First-principles data

r²SCAN run on (110) Fe₅Co₄ surface (#139), d_slab = 5.9 Å finished: surface energy σ = 2.61 J/m2
r²SCAN run on Ta₂Rh₅Ni (#55) finished: a-axis length = 5.410 angstrom, unit-cell edge length b = 10.80 angstrom, cell length c = 3.852 angstrom
PBEsol run on Cr2FeAl (F-43m) (remark: doubtful) finished: E_f = -0.06 eV/atom
r²SCAN+D3(BJ) run on Ta₄Mo (#87) finished: E_f = -0.10 eV/atom
PBEsol run on (101) Ti₅Co₄Cu surface (#123), d_slab = 11.5 Å finished: workfunction = 4.21 eV
PBEsol run on ZrCoBC, (100) film, about 10 Å thick (on the ordered crystal's own axes), with Pt for the outermost Co finished: average nearest-neighbor distance = 1.821 angstrom, height difference Δz between the highest and lowest atoms = 8.923 angstrom, substituent–host nearest-neighbor distance in the film = 2.116 angstrom
HSE06 run on Zr8C3N4 (C2/m) finished: DOS within ~0.4 eV of E_F = 0.201 states/eV per atom
r²SCAN+rVV10 run on ScNiCu (#107), palladium dopant on a copper site, 1-in-9 replacement finished: substitution energy = -0.74 eV
r²SCAN run on WRh3 (P63/mmc), (10-10) surface, 9.4 Å film finished: surface energy σ = 2.62 J/m2
PET-OMat-S (machine-learned potential) run on BaYCo₄P₄ (#123) finished: elastic stiffness coefficient c44 = 63.22 GPa, Poisson's ratio ν_H in the Hill approximation = 0.253, longitudinal sound velocity v_l (polycrystalline) = 5.352 km s⁻¹, shear sound speed (polycrystalline) = 3.076 km s⁻¹, θ_D from elastic constants = 404.0 K
r²SCAN+rVV10+SOC run on Zr4Ag3AuZn8 (Imm2) finished: DOS within ~0.4 eV of E_F = 0.465 states/eV per atom
rVV10 run on Sb₂Te₅ (#12), two-dimensional (2D) nanosheet, thickness of 3 layers finished: ionization energy = 5.02 eV